{"formula": "amorphous InGaZnO4 (cooled at 3 K/ps)", "case": "O atom (bonded to 3 In; 3.92 Å from the defect) at an O vacancy holding one H (charge -1; as H on metal; the missing O was bonded to 2 In and 1 Ga; nearest metals Ga at 1.7 Å, In at 1.8 Å, In at 2.2 Å, Ga at 3.3 Å and Zn at 3.5 Å)", "xc": "DFT-r2SCAN", "remark": "such values missed their lab check; a learned potential made the glass; it may ionize in a larger cell; metals trap two of the electrons, and in HSE06 such forms are almost never as stable as charge +1", "¹⁷O quadrupolar coupling constant C_Q [MHz]": 4.05, "asymmetry ηQ of the quadrupole coupling tensor": 0.50}